We ran PBEsol on the (310) surface plane of intermetallic TaNb3Mn8Sn4 [Pm-3m] and found that its surface energy per unit area is 2.16 J/m2.
When the (110) surface plane of potassium gold selenide KAuSe2 [P4/mbm] is calculated with r2SCAN+rVV10, the surface energy per unit area is 0.37 J/m2.
When the (113) surface plane of lanthanum iron phosphide LaFe5P3 [Cmcm] is calculated with r²SCAN, the surface energy per unit area is 1.43 J/m2.
When the (10-17) surface plane of 2H epsilon-GaSe is calculated with r2SCAN+rVV10 (remark: perhaps lowered by a distortion), the surface energy per unit area is 0.72 J/m2.
When the (13-1) surface plane of copper manganese iron oxide Cu7MnFe10O24 [C2/m] is calculated with r²SCAN (remark: may be polar), the surface energy per unit area is 1.31 J/m2.
We ran r²SCAN on the (210) surface of half-Heusler ScNiSb [F-43m] (no spin) and found that its surface energy per unit area is 1.62 J/m2.
When the (311) surface plane of GeS2 [Fd-3m] is calculated with r²SCAN, the surface energy per unit area is 0.18 J/m2.
We ran r²SCAN on the (1-10) surface plane of bismuth manganese oxide BiMn3O6 [P-1] and found that its surface energy per unit area is 0.65 J/m2.
When the (210) surface plane of half-Heusler MgCuSb is calculated with PBEsol, the surface energy per unit area is 0.93 J/m2.
When the (010) surface plane of intermetallic Cs2NaAlBi2 [Ibam] is calculated with r²SCAN, the surface energy per unit area is 0.09 J/m2.
We ran r²SCAN on the (102) surface of NaTh2AgSb2O2 [P-4m2] and found that its surface energy per unit area is 0.81 J/m2.
When the (211) surface plane of intermetallic Nb12Mn3Sn [Fm-3] is calculated with r²SCAN, the surface energy per unit area is 2.31 J/m2.
We ran r²SCAN on the (001) surface plane of intermetallic Mn2Fe3 [Cmme] and found that its surface energy per unit area is 1.92 J/m2.
We ran r²SCAN on the (101) surface plane of intermetallic LiFe2Ga4 [P4/mmm] and found that its surface energy per unit area is 1.29 J/m2.
When the (101) surface plane of VCrMn4Co6B6 [Amm2] is calculated with r²SCAN, the surface energy per unit area is 2.76 J/m2.
When the (001) surface plane of sodium copper vanadium oxide NaCu2VO4 [I-42m] is calculated with r2SCAN+U+rVV10, the surface energy per unit area is 0.74 J/m2.